First-principles data

LaSc$_{2}$Se$_{4}$ (space group Cmcm) by DFT-r2SCAN -> average volume of lanthanum atoms by Bader partitioning 21.8 Å3, average volume of scandium atoms by Bader partitioning 11.2 Å3, average volume of selenium atoms by Bader partitioning 31.5 Å3
CuRhVS$_{4}$ (space group Imma) by DFT-r2SCAN -> DOS at the Fermi level 0.42 per eV per atom
Pd$_{4}$Zn$_{3}$Al$_{2}$ (space group C2/m) by DFT-r2SCAN -> DOS at the Fermi level 0.26 per eV per atom
RbGa$_{7}$ (space group R$\bar{3}$m) by DFT-r2SCAN -> Fermi-level DOS projected onto Ga 4s orbitals (per eV per Ga atom) 0.092, Fermi-level DOS projected onto Ga 4p orbitals (per eV per Ga atom) 0.12
Nb$_{2}$RhS$_{6}$ (space group C2/m) by r2SCAN+rVV10 -> rhodium 4d occupation number per atom 7.9, Rh 4d-band center vs. E$_{F}$ (occupied states) -2.26 eV, niobium 4d occupation number per atom 3.9, sulfur 3p occupation number per atom 4.3, S 3p-band center vs. E$_{F}$ (occupied states) -3.02 eV
CaTa$_{4}$N$_{6}$ (space group Cmcm) by DFT-r2SCAN -> real relative permittivity (n² − k²) at 633 nm -0.23, optical dielectric constant (imaginary part, 633 nm) 22
BaCu2GaSn (space group P4/nmm) by DFT-r2SCAN -> Fermi-level DOS projected onto Ba 5d orbitals (per eV per Ba atom) 0.63, Fermi-level DOS projected onto Cu 3d orbitals (per eV per Cu atom) 0.11, Fermi-level DOS projected onto Ga 4s orbitals (per eV per Ga atom) 0.044, Fermi-level DOS projected onto Ga 4p orbitals (per eV per Ga atom) 0.89, Fermi-level DOS projected onto Sn 5s orbitals (per eV per Sn atom) 0.074, Fermi-level DOS projected onto Sn 5p orbitals (per eV per Sn atom) 0.36
Fe$_{3}$V(PO$_{4}$)$_{6}$ (space group R3) by DFT-HSE06 -> computed electronic band gap 0.00 eV
RaPtCl$_{5}$ (space group C2/c) by r2SCAN+rVV10 -> electron effective mass along the c axis 0.040 m₀, electron mass parallel to the b-axis 7.7 m₀
Rb$_{2}$AgLuCl$_{6}$ (space group Fm$\bar{3}$m) by r2SCAN+rVV10 -> enthalpy of formation -2.15 eV per atom
Y$_{5}$Al$_{2}$Bi (space group I4/mcm) by DFT-r2SCAN -> N(E$_{F}$) with SOC 0.72 per eV per atom
ThPuCl6 (space group R-3) by r2SCAN+rVV10 -> density of states effective mass for electrons 7.4 m₀, CB effective density of states at 300 K 5.1e+20 cm^-3, energy separation to the next conduction band of the same spin 0.00 eV, absolute energy difference between the majority- and minority-spin conduction band edges 0.14 eV, valence-band hole effective mass 12 m₀, hole DOS mass m$_{dh}$ 8.7 m₀